{"formula": "Pt₂Ni₃Al₅", "sg": "P4/mmm", "case": "(110) surface plane, 8.3 Å film", "xc": "hybrid DFT (HSE06)", "calculated electronic band gap [eV]": 0.00}
{"formula": "Ga₆AlSb₇", "sg": "Imm2", "case": "Ge substitutional on Ga (site 2 of 3), 1 in 12", "xc": "DFT (r2SCAN)", "remark": "doubtful", "ΔE_sub [eV]": 1.24}
{"formula": "In3P2As", "sg": "Cc", "case": "(010) surface, 18.9 Å film", "xc": "MACE-MPA-0 (machine-learned potential)", "surface energy σ [J m⁻²]": 0.50}
{"formula": "Sr₂PdZn", "sg": "R3m", "case": "(112̄0) surface plane, 6.6 Å film", "xc": "DFT (LDA)", "average DOS within approximately ±0.2 eV of the Fermi level [states/eV per atom]": 0.585}